First-principles data

copper dialuminide (space group No. 65)
functional: PW91
density of states within about 0.2 eV of the Fermi energy: 0.342 states/eV per atom

NbMoAs2 (space group P-6m2), (11-20) surface, 9.5 Å film
functional: PBEsol
density of states within about 0.2 eV of the Fermi energy: 0.750 states/eV per atom

W4Mo (space group C2/m)
functional: LDA
density of states within about 0.2 eV of the Fermi energy: 0.470 states/eV per atom

Zr₂TiN₃(1 1 0) (space group No. 139), d_slab = 9.0 Å
functional: r2SCAN
density of states within about 0.2 eV of the Fermi energy: 0.439 states/eV per atom

CoPd, slab model of the (100) surface, ~8 Å slab cut parallel to {110} of the cubic parent structure, with Ir occupying the outermost Pd sites
functional: LDA
density of states within about 0.2 eV of the Fermi energy: 1.354 states/eV per atom
spin polarization near the Fermi level: -45.30 %
maximum atom-resolved spin moment: 1.908 Bohr magnetons

FeB-type hafnium monosilicide(1 0 0), d_slab = 10.3 Å
functional: r2SCAN
density of states within about 0.2 eV of the Fermi energy: 0.435 states/eV per atom

ZrTi4N5 (space group I4/m), (001) surface, 8.7 Å film
functional: PBEsol
density of states within about 0.2 eV of the Fermi energy: 0.474 states/eV per atom

PtGa, slab model of the (110) surface, about 10 Å thick, with germanium in place of the outermost gallium
functional: PBEsol
density of states within about 0.2 eV of the Fermi energy: 0.391 states/eV per atom

VW (space group No. 65)
functional: optB88-vdW
density of states within about 0.2 eV of the Fermi energy: 0.900 states/eV per atom
average Fermi velocity: 4.972 10⁵ m/s

MgAl (space group R-3m), (10-10) surface, 3.5 Å film
functional: PBE
remark: doubtful
density of states within about 0.2 eV of the Fermi energy: 0.583 states/eV per atom

NbS2 (space group R-3m), sheet, 1 layer
functional: LDA
density of states within about 0.2 eV of the Fermi energy: 0.602 states/eV per atom

Ca₂Au₂Pb(1 0 0) (space group No. 127), d_slab = 7.8 Å
functional: PBE+D3
remark: doubtful
density of states within about 0.2 eV of the Fermi energy: 0.557 states/eV per atom